RPBE on rescaled PBEsol geometries run on cubic cobalt monoaluminide (Pm-3m, No. 221), free-standing [111] nanowire (d = 0.64 nm), 14 atoms per repeat, as Al7Co7 (remark: not checked against measurements) finished: per-atom excess energy E_exc vs. bulk (0 K) = 1.045 eV/atom, excess energy normalized by the nominal surface area at 0 K = 2.30 J/m2
PBEsol on rescaled r²SCAN geometries run on tetragonal niobium monoarsenide (I41md, No. 109), free-standing [110] nanowire (d = 1.29 nm), 36 atoms per repeat, as Nb18As18 (remark: not checked against measurements; partly reconstructed from the ideal cut) finished: per-atom excess energy E_exc vs. bulk (0 K) = 0.549 eV/atom, excess energy normalized by the nominal surface area at 0 K = 1.62 J/m2
r²SCAN run on cubic gold (Fm-3m, No. 225), free-standing [110] nanowire (d = 0.73 nm), 7 atoms per repeat (remark: not checked against measurements) finished: per-atom excess energy E_exc vs. bulk (0 K) = 0.703 eV/atom, excess energy normalized by the nominal surface area at 0 K = 1.17 J/m2
RPBE on rescaled r²SCAN geometries run on RhAl (Pm-3m), free-standing 1.04 nm thick (100) film, 7 atomic layers, both faces Al-terminated (remark: not checked against measurements; the relaxation wasn't fully converged) finished: energy per atom relative to the bulk crystal at 0 K (excess atoms referenced to Al metal) = 0.242 eV/atom, excess energy normalised by nominal surface area (T = 0 K, extra atoms referred to aluminum metal) = 1.49 J/m2
RPBE on rescaled PBEsol geometries run on hexagonal cobalt metal (P63/mmc, No. 194), free-standing [0001] nanowire (d = 0.85 nm), 22 atoms per repeat (remark: not checked against measurements) finished: per-atom excess energy E_exc vs. bulk (0 K) = 0.726 eV/atom, excess energy normalized by the nominal surface area at 0 K = 2.29 J/m2
RPBE on rescaled r²SCAN geometries run on cubic copper (Fm-3m, No. 225), free-standing [111] nanowire (d = 1.27 nm), 69 atoms per repeat (remark: not checked against measurements) finished: per-atom excess energy E_exc vs. bulk (0 K) = 0.323 eV/atom, excess energy normalized by the nominal surface area at 0 K = 1.37 J/m2
RPBE on rescaled r²SCAN geometries run on cubic ruthenium monoaluminide (Pm-3m, No. 221), free-standing [110] nanowire (d = 0.57 nm), 8 atoms per repeat, as Al4Ru4 (remark: not checked against measurements) finished: per-atom excess energy E_exc vs. bulk (0 K) = 1.425 eV/atom, excess energy normalized by the nominal surface area at 0 K = 2.38 J/m2
r²SCAN run on TiSi2 (Fddd), free-standing 2.98 nm thick (001) film, with a the shortest axis and c the longest, 14 atomic layers (remark: not checked against measurements) finished: per-atom excess energy E_exc vs. bulk (0 K) = 0.117 eV/atom, excess energy normalized by the nominal surface area at 0 K = 2.01 J/m2
RPBE on rescaled r²SCAN geometries run on cubic zirconium(III) nitride (Fm-3m, No. 225), freestanding 1.37-nm-thick (100)-oriented thin film, 6 atomic layers (remark: not checked against measurements) finished: per-atom excess energy E_exc vs. bulk (0 K) = 0.127 eV/atom, excess energy normalized by the nominal surface area at 0 K = 1.15 J/m2
PBEsol on rescaled r²SCAN geometries run on cubic cobalt disilicide (Fm-3m, No. 225), freestanding 1.88-nm-thick (110)-oriented thin film, 10 atomic layers (remark: not checked against measurements) finished: per-atom excess energy E_exc vs. bulk (0 K) = 0.164 eV/atom, excess energy normalized by the nominal surface area at 0 K = 1.97 J/m2
PBEsol on rescaled r²SCAN geometries run on cubic nickel disilicide (Fm-3m, No. 225), freestanding 1.24-nm-thick (111)-oriented thin film, 12 atomic layers, both faces Si-terminated and cut 0.78 Å above the next Ni layer (remark: not checked against measurements) finished: per-atom excess energy E_exc vs. bulk (0 K) = 0.160 eV/atom, excess energy normalized by the nominal surface area at 0 K = 1.22 J/m2
r²SCAN run on cubic Pt-Al compound PtAl (P213, No. 198), freestanding 0.56-nm-thick (111)-oriented thin film, 8 atomic layers, unlike faces with the top one Pt-terminated and cut 0.87 Å above the next Al layer (remark: not checked against measurements) finished: per-atom excess energy E_exc vs. bulk (0 K) = 0.617 eV/atom, excess energy normalized by the nominal surface area at 0 K = 1.92 J/m2